Simulation summary

PBEsol on r2SCAN+rVV10 geometries gives the W/o-Hf0.5Zr0.5O2/W stack in short circuit ((001)-oriented Pca2_1 film, (110)-oriented metal) (8-cation-plane ordered alloy film, W (bcc) strained to match, abrupt contacts, up-polarized single-domain state, P vs. cubic fluorite, top contact with 1/2 added O per terminal cation) (remark: the same calculation in HSE06 missed its lab check) an electron barrier (interface that the polarization points away from) of 1.29 eV, an electron barrier (interface that the polarization points toward) of 1.18 eV, a hole barrier (interface that the polarization points away from) of 2.75 eV and a hole barrier (interface that the polarization points toward) of 2.87 eV.
PBEsol with a finer k-mesh on r2SCAN+rVV10 geometries gives the Mo/o-Hf0.5Zr0.5O2/Mo stack in short circuit ((001)-oriented Pca2_1 film, (110)-oriented metal) (8 cation layers, chemically ordered alloy, body-centered cubic Mo strained into lattice match with the film, sharp-interface monodomain model, P relative to Fm-3m fluorite, top-interface O excess of 1/6 per terminating cation, polarized from top to bottom) (remark: the same calculation in HSE06 missed its lab check) an electron barrier (interface that the polarization points away from) of 1.23 eV, an electron barrier (interface that the polarization points toward) of 1.31 eV, a hole barrier (interface that the polarization points away from) of 2.80 eV and a hole barrier (interface that the polarization points toward) of 2.73 eV.
PBEsol with a finer k-mesh on r2SCAN+rVV10 geometries gives a shorted capacitor of tetragonal (P4mm) BaTiO3 (001) between SrO-ended SrRuO3(001) electrodes (17 cation planes thick, ending in TiO2, at -2.2% biaxial strain, cubic perovskite SrRuO3 strained to fit the film, abrupt single-domain model) (remark: the same calculation in HSE06 missed its lab check; sensitive to spin; a band edge is near the Fermi level in r2SCAN+rVV10, so carriers may spill into the film) an electron barrier (interface that the polarization points away from) of 1.07 eV, an electron barrier (interface that the polarization points toward) of -0.04 eV, a hole barrier (interface that the polarization points away from) of 0.78 eV and a hole barrier (interface that the polarization points toward) of 1.89 eV.